| formula | symmetry | theory | formation energy [eV/atom] | experiment |
|---|---|---|---|---|
| Cu$_{3}$V$_{2}$O$_{8}$ | P-1 | PBE0 | -1.7 | - |
| CdSiP2 | I-42d | HSE06+D3 | -0.3 | formation enthalpy = -108.8 kJ/mol |
| chalcopyrite CuAlSe2 | I-42d | B3LYP | -0.9 | - |
| Sc$_{8}$HfN$_{6}$ | R-3 | r2SCAN | -1.7 | - |
| Ba2LaPt | P4/nmm | r2SCAN | -0.6 | - |
| Cd$_{4}$Ge$_{2}$O$_{7}$(O$_{3}$) | Imm2 | r2SCAN | -1.2 | - |
| Gd$_{2}$Ti$_{2}$O$_{5}$Te$_{2}$ | I4/mmm | HSE06 | -2.8 | - |
| wurtsalt ZnZrN$_{2}$ | - | r²SCANh | -1.1 | - |
| Zn5SeS4 | I-4 | HSEsol | -0.9 | - |
| Rh$_{4}$GeSb$_{3}$ | Pm | r2SCAN | -0.5 | - |
| HfSb | Cmcm | vdW-DF-cx | -0.6 | - |
| B20 RuGe | P2$_{1}$3 | r2SCAN | -0.3 | - |
| Zn$_{4}$V$_{2}$O$_{9}$ | P2$_{1}$ | r²SCAN+U | -2.0 | - |
| Sr$_{2}$Ir$_{2}$Ge | C2/c | r2SCAN | -0.6 | - |
| BaAgSF | P4/nmm | r²SCAN+rVV10 | -2.3 | - |
| Ag2MgSiTe4 | I-42m | r²SCAN+rVV10 | -0.3 | - |